Calculated properties

dissociative ionization of gas-phase SbO2F by electron impact to give SbOF⁺ + O + 2e⁻ was studied in r²SCAN-D4//ωB97X-D3(BJ) (remark: not checked against measurements), where its thermodynamic energy threshold E_thr at 0 K equals 12.51 eV.